Calculated properties

When Cs2Cu2SnS4 (Fddd) is calculated with r²SCAN+rVV10, the volume per atom is 28.4 A^3/atom.
We ran r²SCAN+rVV10 on BeAu₂O₄ (beryllium gold oxide) (I4₁/amd) and found that its volume per atom is 11.9 A^3/atom.